Calculated properties

Q: What does PET-OMAD-S (machine-learned potential) give for In3HfZr2 (P4/mmm) (remark: without LO-TO splitting)?
A: The highest phonon wavenumber at q = 0 (without LO–TO splitting) is 192 cm-1.

Task: estimate the rev-vdW-DF2 result for PdLaP (P-6m2).
Answer: N(E) within ~0.2 eV of EF 0.303 states/eV per atom and mean carrier speed at the Fermi energy 3.375 10⁵ m/s

Task: estimate the r2SCAN result for In2Ba3As4 (C2/m).
Answer: mean In-site bond distance (CN = 4) 2.740 Å

Task: estimate the MACE-MPA-0 (machine-learned potential) result for SnTiMg2 (P4/mmm).
Answer: lowest Γ-point phonon frequency excluding acoustic modes (imaginary reported as negative) 143.1 cm-1

Task: estimate the vdW-DF-cx result for Mo3WTi4C4 (R3m) (remark: doubtful: it includes the strain energy of another functional's geometry).
Answer: formation energy -0.43 eV/atom

Task: estimate the r2SCAN result for L10 PtZn (P4/mmm) (remark: doubtful: two programs disagree under PBEsol).
Answer: crystal density 15.29 g cm⁻³

Task: estimate the PBEsol result for In4Na2I3Cl3 (C2).
Answer: computed band-gap energy 1.18 eV

Q: What does PBEsol give for AlSc3N4 (C2/m) ((001) plane strained biaxially by +0.75%)?
A: The computed band-gap energy is 0.19 eV.

Task: estimate the DD-RSH-CAM result for Al4P3As (R3m) (pressure: 6 GPa).
Answer: computed band-gap energy 2.05 eV

Q: What does rVV10 give for PtSn2S4Se2 (C2/m) ((100) plane strained biaxially by -1%)?
A: The lowest Γ-point phonon frequency excluding acoustic modes (imaginary reported as negative) is 51.72 cm-1.

Task: estimate the PBEsol result for GaIn3As2Sb2 (Pmm2).
Answer: lowest Γ-point phonon frequency excluding acoustic modes (imaginary reported as negative) 40.42 cm-1, κl,avg (300 K) 9.172 W/m-K and lattice thermal conductivity (κxx + κyy + κzz)/3 at 300 K with one isotope per element 9.203 W/m-K

Task: estimate the PET-OMat-S (machine-learned potential) result for Al2CuCo2 (Cm).
Answer: average volume per atom 12.4 Å^3/atom

Q: What does HSE06 give for Ca2ZnSnN (P4/mmm) (remark: doubtful: it includes the strain energy of another functional's geometry)?
A: The formation energy is -0.53 eV/atom.

Q: What does r2SCAN give for Ag3VS3Se (R3m)?
A: The formation energy is -0.47 eV/atom.

Q: What does HSE06 give for Al2In2AsP3 (P3m1)?
A: The computed band-gap energy is 1.73 eV.

Task: estimate the r2SCAN result for Zn4SnTe5 (P3m1) (remark: without LO-TO splitting).
Answer: highest phonon wavenumber at q = 0 (without LO–TO splitting) 188 cm-1